RbVF3 in P63/mmc was studied in r2SCAN+U, where its volumetric mass density equals 3.89 g/cm3 and its energy relative to competing phases equals 89 meV per atom.
Within r2SCAN meta-GGA, GdRhIrSi2 in P4/nmm, #129 is found to have a total magnetic moment per atom of 0.00 μB/atom.